First-principles data

crystal  system  theory  remark  log10 of k in 1/s for the activated step at a temperature of 100 °C  log10 of k in 1/s for the activated step at a temperature of 200 °C  log10 of k in 1/s for the activated step at a temperature of 300 °C  log10 of k in 1/s for the activated step at a temperature of 400 °C
α-cristobalite SiO2(101) with 4.9 single Si-OH groups per nm²  reaction O-Hf(NEt2)3* → O-Hf(NEt2)(NEtCHMe)* + HNEt2 (hydrogen transfer between ligands; following O-H* + Hf(NEt2)4 → O-Hf(NEt2)3* + HNEt2; the grafted Hf is bonded to one O and one OH of the surface), 1.63 nm² cell  transition-state theory on RPBE//r²SCAN+rVV10  not checked against measurements; the products lie above the transition state  -5.8  -1.8  0.8  2.6